First-principles data

formula	symmetry	functional	surface energy [J/m2]
NiRuTa2 (001) surface	Cmcm, no. 63	r2SCAN meta-GGA	2.5